1. Na₃AlP₂ [Ibam, #72]: vdW-DF-C09 heat of formation -0.53 eV atom⁻¹
2. Mg₂GeO₄ (magnesium orthogermanate) [Fd3̄m, #227], -1% biaxial strain parallel to (001): DFT-HSE06 calculated minimum vertical band gap 5.328 eV [experimental value: Mg2GeO4 (spinel, Fd-3m): optical gap = 5.1 eV (film, spectroscopic ellipsometry)]
3. PdAu2In [F-43m]: DFT-r2SCAN cell volume per atom 17.5 Å³ per atom
4. AuZnAl4 [I41/amd]: r2SCAN+rVV10 cell volume per atom 17.5 Å³ per atom
5. BaMgO₂ [P4/mmm, #123]: DFT-PBEsol B0 94 GPa
6. CaRhGe₃ [I4mm, #107]: DFT-r2SCAN heat of formation -0.56 eV atom⁻¹
7. Nb₂W₃C₂N₃ [P6̄m2, #187]: DFT-PBEsol B0 367 GPa
8. Sr2Sb5As [Cm]: DFT-PBEsol heat of formation -0.44 eV atom⁻¹
9. rhombohedral perovskite LaCuO₃, -1.5% biaxial strain parallel to (101̄0): SCAN calculated bandgap energy 0.00 eV
10. YAuO2 [R-3m]: WC cell volume per atom 16.2 Å³ per atom
11. NbCu₂ [P6/mmm, #191]: r2SCAN+rVV10 cell volume per atom 13.6 Å³ per atom
12. CaSiF6 [Fm-3m]: r2SCAN+D4 cell volume per atom 15.1 Å³ per atom